Q: What does DFT-PBE give for WAl (Imma)?
A: The density of electronic states g(E) within roughly 0.2 eV on either side of the Fermi level is 0.568 states/eV per atom.

Q: What does revPBE give for NdRh3C (Pm-3m) (remark: doubtful)?
A: The density of electronic states g(E) within roughly 0.2 eV on either side of the Fermi level is 0.175 states/eV per atom.

Q: What does DFT (LDA) give for a sheet of Sn2Cd2S3Te (on the lattice of Sn2Ge2S3Te)?
A: The density of electronic states g(E) within roughly 0.2 eV on either side of the Fermi level is 0.142 states/eV per atom.

Task: estimate the rSCAN result for Li2PbNAs (P4/mmm) (+1% (001) biaxial strain).
Answer: density of electronic states g(E) within roughly 0.2 eV on either side of the Fermi level 0.531 states/eV per atom, E_strain 1.398 meV atom⁻¹ and average of the two in-plane principal stresses (tension taken as positive) 1.490 GPa

Q: What does DFT (LDA) give for Pd2Au (Immm)?
A: The density of electronic states g(E) within roughly 0.2 eV on either side of the Fermi level is 1.325 states/eV per atom.

Q: What does AM05 give for Ni3Ag3Bi2 (Pm) (at the lattice parameters of Ni3Ag3Sn2)?
A: The density of electronic states g(E) within roughly 0.2 eV on either side of the Fermi level is 0.467 states/eV per atom.

Q: What does DFT-PBEsol give for TaNbC2 (P-6m2) (at the lattice parameters of TaNbN2)?
A: The density of electronic states g(E) within roughly 0.2 eV on either side of the Fermi level is 0.717 states/eV per atom and the average electron speed at the Fermi level is 3.993 10⁵ m/s.

Q: What does revPBE give for FeMnPtNi (Pmmm) (remark: not the ground state)?
A: The density of electronic states g(E) within roughly 0.2 eV on either side of the Fermi level is 1.113 states/eV per atom, the average electron speed at the Fermi level is 2.894 10⁵ m/s, the DOS spin polarization near EF is 24.49 % and the largest atomic spin magnetic moment is 2.761 μ_B.

Task: estimate the r²SCAN+rVV10 result for CrTaC2 (P4/mmm).
Answer: density of electronic states g(E) within roughly 0.2 eV on either side of the Fermi level 0.217 states/eV per atom, average electron speed at the Fermi level 5.889 10⁵ m/s, DOS spin polarization near EF 22.73 % and largest atomic spin magnetic moment 2.269 μ_B

Q: What does WC give for EuGe2-type calcium disilicide (P-3m1) ((11-20)-plane biaxial strain: -2.25%, cell clamped out of plane)?
A: The density of electronic states g(E) within roughly 0.2 eV on either side of the Fermi level is 0.201 states/eV per atom and the average electron speed at the Fermi level is 6.513 10⁵ m/s.

Task: estimate the DFT-PBEsol result for InAuSb2 (P-4m2) (at the lattice parameters of InGaSb2).
Answer: density of electronic states g(E) within roughly 0.2 eV on either side of the Fermi level 0.495 states/eV per atom and average electron speed at the Fermi level 6.777 10⁵ m/s

Task: estimate the DFT-r2SCAN result for Au3Cu (Pm-3m) (remark: doubtful).
Answer: density of electronic states g(E) within roughly 0.2 eV on either side of the Fermi level 0.248 states/eV per atom

Q: What does DFT-r2SCAN give for zinc arsenide (Pn-3m)?
A: The density of electronic states g(E) within roughly 0.2 eV on either side of the Fermi level is 0.120 states/eV per atom.

Q: What does DFT-PBEsol give for Li3RuC4 (Immm) (on the lattice of Sc3RuC4)?
A: The density of electronic states g(E) within roughly 0.2 eV on either side of the Fermi level is 0.295 states/eV per atom.

Task: estimate the DFT-r2SCAN result for a sheet of WReO6 (+4.8% biaxial strain in its plane) (remark: doubtful).
Answer: density of electronic states g(E) within roughly 0.2 eV on either side of the Fermi level 0.186 states/eV per atom

Q: What does DFT-PBE give for molybdenum mononitride (P63/mmc)?
A: The density of electronic states g(E) within roughly 0.2 eV on either side of the Fermi level is 0.381 states/eV per atom.

Task: estimate the RPBE result for Ti3MoRuCo (P4mm) (-0.5% (001) biaxial strain).
Answer: density of electronic states g(E) within roughly 0.2 eV on either side of the Fermi level 0.749 states/eV per atom, DOS spin polarization near EF -4.40 % and largest atomic spin magnetic moment 0.591 μ_B

Q: What does DFT-PBEsol give for Th3B2C3 (P2/m) (+2% uniaxial strain along [001])?
A: The density of electronic states g(E) within roughly 0.2 eV on either side of the Fermi level is 0.372 states/eV per atom, the E_strain is 6.324 meV atom⁻¹ and the uniaxial stress (+ tensile, − compressive) is 6.438 GPa.

Task: estimate the PBE+D3(BJ) result for zinc germanium nitride (P-6m2) (at the lattice parameters of ZnSiN2).
Answer: density of electronic states g(E) within roughly 0.2 eV on either side of the Fermi level 0.271 states/eV per atom and average electron speed at the Fermi level 4.320 10⁵ m/s

Task: estimate the DFT-PBEsol result for Ag3Cu3Sn2 (Pmm2) (-1% biaxial strain in the (001) plane).
Answer: density of electronic states g(E) within roughly 0.2 eV on either side of the Fermi level 0.279 states/eV per atom, E_strain 1.302 meV atom⁻¹ and average of the two in-plane principal stresses (tension taken as positive) -0.897 GPa

Task: estimate the DFT (LDA) result for Ag2CuBi (P3m1) (at 2.5 GPa) (remark: doubtful: the k-mesh, or the interpolation on it, may be too coarse).
Answer: density of electronic states g(E) within roughly 0.2 eV on either side of the Fermi level 0.344 states/eV per atom and average electron speed at the Fermi level 8.623 10⁵ m/s

Task: estimate the revPBE result for Ag3In3SnSb (Pm).
Answer: density of electronic states g(E) within roughly 0.2 eV on either side of the Fermi level 0.375 states/eV per atom

Task: estimate the rSCAN result for hcp Ru (P63/mmc) (-0.8% biaxial strain in the (10-10) plane).
Answer: density of electronic states g(E) within roughly 0.2 eV on either side of the Fermi level 0.780 states/eV per atom and average electron speed at the Fermi level 7.035 10⁵ m/s

Q: What does PW91+SOC give for rhodium (Fm-3m)?
A: The density of electronic states g(E) within roughly 0.2 eV on either side of the Fermi level is 1.274 states/eV per atom and the average electron speed at the Fermi level is 6.076 10⁵ m/s.

Task: estimate the DFT (LDA) result for manganese telluride (P63/mmc) (+1.5% (11-20) biaxial strain) (remark: doubtful).
Answer: density of electronic states g(E) within roughly 0.2 eV on either side of the Fermi level 0.195 states/eV per atom

Q: What does PW91 give for Ag2Mg2CO (R3m)?
A: The density of electronic states g(E) within roughly 0.2 eV on either side of the Fermi level is 0.231 states/eV per atom.

Q: What does WC give for Au2AlSn (P-6m2) (-1.5% uniaxial strain along [0001])?
A: The density of electronic states g(E) within roughly 0.2 eV on either side of the Fermi level is 0.287 states/eV per atom and the average electron speed at the Fermi level is 10.72 10⁵ m/s.

Task: estimate the DFT-PBEsol result for HfN (F-43m).
Answer: density of electronic states g(E) within roughly 0.2 eV on either side of the Fermi level 0.328 states/eV per atom and average electron speed at the Fermi level 7.370 10⁵ m/s

Task: estimate the PW91 result for a 2D sheet of vanadium diselenide.
Answer: density of electronic states g(E) within roughly 0.2 eV on either side of the Fermi level 0.623 states/eV per atom, DOS spin polarization near EF -15.17 % and largest atomic spin magnetic moment 0.389 μ_B

Q: What does DFT-PBE give for Ti7Nb2 (P-6m2) (+1.6% uniaxial strain along [0001])?
A: The density of electronic states g(E) within roughly 0.2 eV on either side of the Fermi level is 1.306 states/eV per atom, the E_strain is 2.063 meV atom⁻¹ and the uniaxial stress (+ tensile, − compressive) is 3.090 GPa.

Q: What does DFT-PBEsol give for Zr2Nb3N5 (I4/mmm)?
A: The density of electronic states g(E) within roughly 0.2 eV on either side of the Fermi level is 0.407 states/eV per atom.

Q: What does LDA (VWN) give for PtPd3Ni2Si3 (Amm2) (+3% strain along [100], no Poisson relaxation)?
A: The density of electronic states g(E) within roughly 0.2 eV on either side of the Fermi level is 0.235 states/eV per atom.